1. Al2PAs (P-4m2): r2SCAN hole conductivity effective mass (directional harmonic mean) 0.318 m_e